Computed values

## In/Lu co-substituted wurtzite AlN with cation-site fractions of 4.17% In and 4.17% Lu, stress-free, one quasi-random Al44In2Lu2N48 cell
r²SCAN+rVV10 results
mean Bader charge of Al: 2.50 e
mean Bader charge of In: 1.54 e
mean Bader charge of Lu: 1.94 e
mean Bader charge of N: -2.43 e

## Ca/Zr co-substituted wurtzite AlN with cation-site fractions of 8.33% Ca and 8.33% Zr, (0001) film at -2% biaxial strain, one quasi-random Al40Ca4Zr4N48 cell
r²SCAN+rVV10 results
mean Born effective charge of N (perpendicular to c): -2.65 e
mean Born effective charge of N (along c): -2.79 e

## amorphous Si3N4 with 4.3 NH2 and 4.3 NH per nm², reaction [C2H3O2]* + Ru(dmbd)(CO)3 → [C2H3O2]Ru(dmbd)(CO)2* + CO (Ru(dmbd)(CO)3 = tricarbonyl(2,3-dimethylbutadiene)ruthenium) at a full inhibitor layer of acetic acid (bound by AcOH + NH2* → C2H3O2* + NH3; 4.3 per nm²), less one molecule per cell,, 1.16 nm² cell
r²SCAN+rVV10 results
remark: an unconfirmed saddle; one patch of a glass that a learned potential made; the slab has a lower form
reacting Ru-O distance at the transition state: 2.68 Å
reacting Ru-C distance at the transition state: 2.58 Å

## GaAs (space group F-43m) doped with 6.9×10²⁰ cm⁻³ Te occupying 3.12% of the As sublattice, periodic array of neutral dopants, at the undoped r2SCAN lattice, no spin-orbit coupling
HSE06 on r²SCAN geometries results
remark: this method missed its lab check; the sampled k-points may miss some valleys
rise of the absorption edge (undoped host with as many electrons in jellium): 0.771 eV
optical effective mass (undoped host with as many electrons in jellium): 0.194 m_e
unscreened plasma energy (undoped host with as many electrons in jellium): 2.21 eV

## Ge (germanium) (#227), Sn substituting for Ge at the 90° Shockley partial, Burgers vector 1/6⟨112⟩, line along ⟨110⟩, glide plane (111), core structure: glide set, with the single-period reconstruction, one defect per 16.1 Å of line
DFT (r2SCAN) results
remark: this method missed its lab check in Si
binding energy to the dislocation (positive if they attract, charge 0): 0.35 eV

## H_i in a-In-Ga-O (In:Ga = 3:1), charge -1, as a hydroxyl whose O is bonded to In at 2.17 Å, In at 2.20 Å, with the next O 2.37 Å from H
DFT (r2SCAN) results
remark: a learned potential made the glass; this method's wavenumbers just missed their lab check
harmonic O-H stretch wavenumber: 3643 cm-1
O-H bond length: 0.972 Å
Bader charge of H: 0.58 e

## Ta(NH)I<sub>3</sub>* → TaI<sub>3</sub>* + NH* on the N-terminated ε-TaN(10-11) surface
harmonic transition-state theory on r²SCAN+rVV10//rev-vdW-DF2 results
remark: the same calculation in rev-vdW-DF2 missed its lab check on barriers; only an estimate, as no saddle converged; a reactant or product has no intact minimum
log10 of the backward rate constant in s⁻¹ (300 °C, per site at unit coverages): 3.9

## Ru (P63/mmc), step along [-12-10] on the (10-10) surface, unreconstructed, terrace ending in a close pair of planes, one layer high, from the vicinal (30-31) surface with terraces 12.7 Å wide, lowest-energy edge termination in PBEsol, whose least coordinated atom is Ru with 8 neighbours
DFT (PBEsol) results
remark: such dipoles came out smaller than the few measured ones
step dipole moment per period (positive if it lowers the work function): -0.031 D

## 2H-MoS2 (P63/mmc), K on Mo's site
r²SCAN+rVV10 results
Bader charge of the K atom (defect charge 0): 0.66 e
Bader charge of the K atom (defect charge -2): 0.62 e
Bader charge of the K atom (defect charge -3): 0.61 e

## wurtzite GaN (P63mc), Zr on Ga's site, charge +1
DFT (r2SCAN) results
remark: such values missed their lab check
initial-state N 1s binding-energy shift from the perfect crystal (mean over 3 atoms 2.1 Å from the defect's centre, the lower in value of 2 sorts there): 0.32 eV
initial-state N 1s binding-energy shift from the perfect crystal (one atom 2.1 Å from the defect's centre, the higher in value of 2 sorts there): 0.40 eV
initial-state N 1s binding-energy shift from the perfect crystal (one atom 3.1 Å from the defect's centre): 0.58 eV

## Cu substituting for Co at the Σ11 (113)[1-10] symmetric tilt grain boundary in fluorite CoSi2, one solute atom per 0.94 nm²
DFT (PBEsol) results
remark: not checked against measurements; the fracture surfaces are metastable
Rice-Wang change in the work of separation per solute atom (negative if embrittling) (solute at its most stable site on either fracture surface): -0.99 eV

## MoO2Cl2 adsorbed on Mo(110) precovered with 10.7 NH per nm², 1.12 nm² cell
r²SCAN+rVV10//rev-vdW-DF2 results
remark: the same calculation in rev-vdW-DF2 missed its lab check on clean surfaces; the layer rearranges into a higher form than its reference, and a lower one may exist; it may split as it lands
change in adsorption energy from the clean surface (positive if weaker): 2.40 eV